DFT results

- TlNdSe2 (space group R-3m): HSE06+D3 density 7.19 g/cm^3, energy relative to the most stable decomposition products -3 meV/atom
- ordered CaTe<sub>0.25</sub>S<sub>0.75</sub> (space group P2<sub>1</sub>/m): r²SCAN+rVV10 density 3.20 g/cm^3, energy relative to the most stable decomposition products 45 meV/atom, E<sub>coh</sub> per atom 4.87 eV atom⁻¹
- Cs1 N5 Zr4 (space group Cmmm): r²SCAN+rVV10 density 6.15 g/cm^3, energy relative to the most stable decomposition products 179 meV/atom, E<sub>coh</sub> per atom 6.41 eV atom⁻¹, electronic density of states at the Fermi level N(E<sub>F</sub>) 0.16 per eV per atom
- O10 V3 W1 (space group Pm): DFT (r2SCAN) density 4.71 g/cm^3, energy relative to the most stable decomposition products 41 meV/atom, E<sub>coh</sub> per atom 6.03 eV atom⁻¹, electronic density of states at the Fermi level N(E<sub>F</sub>) 0.13 per eV per atom
- Y5Os4Ge10 (space group P4/mbm): DFT (r2SCAN) density 8.75 g/cm^3, energy relative to the most stable decomposition products 6 meV/atom, E<sub>coh</sub> per atom 5.43 eV atom⁻¹, electronic density of states at the Fermi level N(E<sub>F</sub>) 0.53 per eV per atom
- Co2 Mn1 Ta1 (space group Fm-3m): DFT (r2SCAN) density 11.16 g/cm^3, energy relative to the most stable decomposition products -88 meV/atom, E<sub>coh</sub> per atom 5.45 eV atom⁻¹, electronic density of states at the Fermi level N(E<sub>F</sub>) 0.49 per eV per atom
- H1 Rb1 Te1 Zn1 (space group P2<sub>1</sub>/m): DFT (r2SCAN) density 3.79 g/cm^3, energy relative to the most stable decomposition products 40 meV/atom, E<sub>coh</sub> per atom 2.33 eV atom⁻¹
- B8 F1 N1 Sc6 (space group P3m1): DFT (r2SCAN) density 3.74 g/cm^3, E<sub>coh</sub> per atom 6.23 eV atom⁻¹, electronic density of states at the Fermi level N(E<sub>F</sub>) 0.26 per eV per atom
- Al2 Hf2 Na1 O12 Sc1 Y2 (space group I-42d): DFT (r2SCAN) density 5.67 g/cm^3, E<sub>coh</sub> per atom 6.91 eV atom⁻¹
- Ba35 Gd1 Ge16 O4 (space group Pm): DFT (r2SCAN) density 5.09 g/cm^3, energy relative to the most stable decomposition products 52 meV/atom, E<sub>coh</sub> per atom 3.57 eV atom⁻¹, electronic density of states at the Fermi level N(E<sub>F</sub>) 0.14 per eV per atom
- Mo1 S1 Sb2 (space group P2<sub>1</sub>/m): DFT (r2SCAN) density 6.27 g/cm^3, energy relative to the most stable decomposition products 71 meV/atom, E<sub>coh</sub> per atom 3.75 eV atom⁻¹, electronic density of states at the Fermi level N(E<sub>F</sub>) 0.23 per eV per atom
- B4 Os1 V1 (space group Pmma): DFT (r2SCAN) density 9.01 g/cm^3, energy relative to the most stable decomposition products 81 meV/atom, E<sub>coh</sub> per atom 6.68 eV atom⁻¹, electronic density of states at the Fermi level N(E<sub>F</sub>) 0.28 per eV per atom